## anti-K2NiF4-type K4OBr2, conduction electrons
r²SCAN + SOC results
thermoelectric power (TEP) at 600 K with doping of 1e+18 per cubic centimetre: -473 μV K⁻¹
thermoelectric power (TEP) at 600 K with doping of 1e+19 per cubic centimetre: -278 μV K⁻¹
thermoelectric power (TEP) at 600 K with doping of 1e+20 per cubic centimetre: -110 μV K⁻¹